DFT results

Q: What does B2GP-PLYP-D3(BJ)//ωB97X-D3(BJ) give for the gas-phase dissociative ionization e⁻ + SiCl3(OtBu) → SiCl3⁺ + OtBu + 2 e⁻ (remark: not checked against measurements)?
A: The thermochemical reaction threshold ΔE(0 K) is 12.96 eV.

Q: What does scalar-relativistic CCSD(T) give for an isolated pair of neutral Mo and In atoms (lowest electronic state found, head-on collision, by centre-of-mass energy) (remark: not checked against measurements; less sure, as one determinant describes the pair poorly)?
A: The r_min at 10 eV is 1.773 Å and the r_min at 30 eV is 1.510 Å.

Task: estimate the B2GP-PLYP-D3(BJ)//ωB97X-D3(BJ) result for the gas-phase dissociative electron attachment e⁻ + B(SiMe3)Cl2 → B(SiMe3)Cl + Cl⁻ (remark: not checked against measurements).
Answer: thermochemical reaction threshold ΔE(0 K) 1.54 eV

Task: estimate the r2SCAN on r2SCAN+rVV10 geometries result for a C atom (in a molecule with no bond to the surface; bonded to 3 H and C; 3.2 Å above the adsorbate-free surface's top heavy atom; one of 2 alike) of intact adsorbed GaEt3 on a-SiO2 (4.1 OH/nm²) (coverage 0.69 per nm²) (remark: one small patch, and a learned potential made the glass; the surface is metastable, as it has a lower form).
Answer: Bader effective charge of carbon in the ground state -0.02 e, final-state Bader charge of C, including the core-hole charge -1.09 e, adsorbate Bader electron gain in the core-hole state (overstates charge transfer) 0.04 and spread of initial-state C 1s binding-energy shifts over like sites (maximum minus minimum) 0.20 eV

Q: What does DFT-LDA give for polar o-Hf0.5Zr0.5O2 with 6.25% of the cations replaced by Al and 1.56% of the O sites left vacant as compensation (clamped to the polar phase's (001) plane at -2% biaxial strain, in its own lowest orientation, one quasi-random Hf15Zr15Al2O63 cell) (remark: not checked against measurements)?
A: The shortest pseudocubic lattice parameter is 4.878 Å, the length of the middle pseudocubic axis is 5.075 Å and the max(apc, bpc, cpc) is 5.197 Å.

Q: What does PBEsol ΔSCF on r2SCAN+rVV10 geometries give for a C atom (bonded to 2 H and 2 C; one of 2 alike) of intact adsorbed BuNH2 on bare Cu(111) surface (coverage 1.14 per nm²) (remark: not checked against measurements; the hole is probably overscreened in this small cell)?
A: The core-level C 1s binding-energy shift (relative to C bonded to 2 H and 2 C in gaseous BuNH2, 1.52 and 1.52 Å from its heavy neighbours, after adding the adsorbate-free surface's work function) is -0.68 eV.

Task: estimate the RPBE//rev-vdW-DF2 result for star-C4 adsorbed on Si-terminated MnP-type RhSi(011) (axes b < a < c) (star-C4: three bare carbon atoms around a fourth) (remark: the same calculation in rev-vdW-DF2 missed its lab check).
Answer: formation energy ΔEf with respect to gaseous CH4 and H2 10.93 eV

Q: What does r2SCAN+rVV10 give for polar orthorhombic (Pca21) HfO2 with La on 12.5% of the cation sites and Mo on 6.25% of the cation sites (stress-free, one quasi-random Hf26La4Mo2O64 cell, uniform polarization reversal with oxygen crossing the cation planes, through Pbcm) (remark: not checked against measurements)?
A: The switching barrier Eb is 163.2 meV per formula unit, the energy difference between the reversed and initial states at fixed dopant positions is 2.0 meV per formula unit and the spontaneous polarization Ps (half the switched charge along c) is 74.4 μC/cm².

Task: estimate the HSE06-D3(BJ)//r2SCAN+rVV10 result for the reaction SiH2Cl2(g) → SiH2Cl* + Cl* (dissociative adsorption; SiH2Cl goes to the N atom and Cl to the Ga atom) at two bonded surface atoms (bare Ga and bare N) on clean (11-20) surface of GaN (1.14 nm² cell) (remark: not checked against measurements).
Answer: reactant adsorption energy (negative if bound) -1.33 eV and ΔE_rxn (separated reactants → product) -2.69 eV

Task: estimate the B2GP-PLYP-D3(BJ)//ωB97X-D3(BJ) result for gaseous Si(nPr) (name: propylsilicon) (remark: not checked against measurements).
Answer: vertical ionization energy 6.89 eV, adiabatic ionization energy 6.66 eV, vertical electron affinity (VEA) 0.71 eV and anion vertical detachment energy 0.86 eV

Q: What does r2SCAN meta-GGA give for Ge_2Si≡Ge• near SiO2 on relaxed Si0.25Ge0.75(001) (0.5 Å into the Si0.25Ge0.75 from interface 2, total charge 0, reaction: Ge-H → bare Ge + H in a nearby bond) (remark: one path at one site in one model; the products have a lower arrangement; the same calculation in HSE06 missed its lab check)?
A: The Ea,rev is 0.75 eV and the reaction energy is 1.58 eV.

Task: estimate the HSE06 hybrid DFT result for a vacancy of Mg next to interstitial H in MgO (space group Fm-3m) (charge +1, spin 1, about Cs symmetry, nucleus: O with 5 Mg at 2.12 to 2.23 Å, 2.96 Å from the atom with the most spin) (remark: HSE06, which gave the structure, may spread the hole too far).
Answer: PAW-sphere p spin population of the atom 0.578 electrons

Q: What does HSE06 ΔSCF on r2SCAN+rVV10 geometries give for a surface Al atom (bonded to 3 N, and to O of the adsorbate; 0.1 Å above the adsorbate-free surface's top heavy atom) beside the adsorbed product of the step MoO2Cl2 → MoO2Cl* + Cl* on bare AlN(10-10) (coverage 1.08 per nm²) (remark: its lab check passed, but had no case like this; the product may have lower forms)?
A: The XPS chemical shift of Al 2p3/2 from the substrate component is 0.85 eV.

Q: What does PBEsol on r2SCAN geometries give for amorphous Ta4N with one Ta atom replaced by Rh (mean over sites) (remark: not checked against measurements; a learned potential made the glass)?
A: The site-substitution energy against elemental bulk Rh and Ta is -0.02 eV.

Q: What does PBE0-D3(BJ)//ωB97X-D3(BJ) give for the electron-attachment-induced fragmentation of vapor-phase CrO2F2 into CrOF2⁻ and neutral O (remark: not checked against measurements; the double hybrid and the other functionals disagree)?
A: The thermochemical reaction threshold ΔE(0 K) is 1.24 eV.

Task: estimate the ωB97M-V//ωB97X-D3(BJ) result for gaseous Fe(CO)3 (name: tricarbonyliron) (remark: unsure, as CCSD(T) disagrees).
Answer: adiabatic ionization energy 6.62 eV